HSE06 run on an O vacancy in amorphous InGaZnO4 of low density (5.53 g/cm³), 168-atom sample no. 6, Fermi level at the conduction band minimum, against ½O2 (remark: a learned potential made the glass; not checked against measurements; corrected for the glass's own relaxation) finished: formation energy E^f[X^q] of the lowest-energy site, q = +2 = 2.43 eV